DFT results

Crystal  System  Method  Remark  Core-level C 1s binding-energy shift (relative to C bonded to 3 H and Si in gaseous SiMe3(NEt2)) [eV]  Initial-state part of the C 1s shift (relative to C bonded to 3 H and Si in gaseous SiMe3(NEt2)) [eV]  Final-state (screening) part of the C 1s shift (relative to C bonded to 3 H and Si in gaseous SiMe3(NEt2)) [eV]
(101) face of alpha-cristobalite SiO2 carrying 4.9 hydroxyls per square nanometre as single silanols  C atom (in C6H16NSi; bonded to 3 H and Si; one of 2 alike) of the adsorbed product of the step O-H* + SiMe3(NEt2) → O-SiMe2(NEt2)* + CH4, adsorbed at a surface density of 0.61 × 10¹⁴ per cm²  r2SCAN ΔSCF on r2SCAN+rVV10 geometries  not checked against measurements; the product may have lower forms  0.42  0.91  -0.49